Simulation summary

crystal & space group & method & reflectance (λ = 450 nm) [%] & reflectance (λ = 550 nm) [%] & reflectance (λ = 633 nm) [%] & reflectance (λ = 650 nm) [%] \\
\hline
LaMg6Sn6 & Immm & DFT-r2SCAN & 63 & 63 & 64 & 64 \\
Ru2GaGe & P4/mmm & DFT-r2SCAN & 50 & 40 & 32 & 30 \\
TiPd2Pt5 & Pbam & DFT-r2SCAN & 68 & 71 & 72 & 73 \\
Au3InSn & Pmmn & DFT-r2SCAN & 69 & 75 & 78 & 78 \\
Y2Rh4Ga5 & Fmmm & DFT-r2SCAN & 41 & 50 & 51 & 52 \\
SrPtGeSi & Cmcm & DFT-r2SCAN & 42 & 41 & 45 & 47 \\
Y3Mg3Pd2Zn & P-62m & DFT-r2SCAN & 57 & 63 & 63 & 63 \\
ScHf2AgN & P4/mmm & DFT-r2SCAN & 50 & 46 & 48 & 48 \\
Zr3Co2Au3 & P-62m & DFT-r2SCAN & 53 & 50 & 56 & 58 \\
ordered Mg0.75Zn0.25Ag3 & P4/mmm & DFT-r2SCAN & 52 & 91 & 95 & 96 \\
Ba2LaIn2Sb4 & C2/m & r²SCAN+rVV10 & 45 & 41 & 38 & 38 \\
Lu3Ni2Ge3 & Cmcm & DFT-r2SCAN & 43 & 44 & 49 & 49 \\
CuAg4S2 & R-3m & DFT-r2SCAN & 28 & 33 & 31 & 30 \\
La4CoBi & C2/m & DFT-r2SCAN & 49 & 50 & 52 & 53 \\
CaLaIr4Si4 & P4/mmm & DFT-r2SCAN & 40 & 44 & 47 & 47 \\
Mg2Pt5Ge & Pbam & DFT-r2SCAN & 61 & 67 & 68 & 68 \\
SrPdGa2Si & Imm2 & DFT-r2SCAN & 54 & 51 & 50 & 50 \\
Pr3InO & Pm-3m & DFT-r2SCAN & 57 & 61 & 59 & 58 \\
CaScAg6 & C2/m & DFT-r2SCAN & 52 & 57 & 59 & 60 \\
RhPd6Ag & P4/mmm & DFT-r2SCAN & 67 & 69 & 72 & 72 \\
Sr2Ag3ZnIn4 & P-4m2 & DFT-r2SCAN & 50 & 72 & 70 & 71 \\
BaRh4B4 & P42/n & DFT-r2SCAN & 46 & 48 & 50 & 49 \\
YZrNi8B2 & P6/mmm & DFT-r2SCAN & 63 & 62 & 62 & 62 \\
Ag2Nb3AsS6 & Amm2 & DFT-r2SCAN & 44 & 37 & 39 & 38 \\
Ca8Cu2In & C2/m & DFT-r2SCAN & 57 & 64 & 64 & 65 \\
Mg3PdZn2 & Cmmm & DFT-r2SCAN & 80 & 82 & 82 & 82 \\
ScIrAu2 & P4/mmm & DFT-r2SCAN & 63 & 64 & 66 & 67 \\
Fe2CoAuN & P4/mmm & DFT-r2SCAN & 47 & 47 & 50 & 51 \\
Sr2Ag3Sn & Pmc21 & DFT-r2SCAN & 55 & 60 & 57 & 57 \\
Ca2CuP & Amm2 & DFT-r2SCAN & 35 & 38 & 42 & 42 \\
ordered SrMg1.5Zn0.5Ge2 & P-4m2 & DFT-r2SCAN & 51 & 40 & 38 & 37 \\
CaRu2Ga2C & P4/mmm & DFT-r2SCAN & 43 & 48 & 53 & 54 \\